DFT results

HSE06 hybrid DFT run on ZrTa3N6 [P21/m] finished: computed bandgap energy = 0.00 eV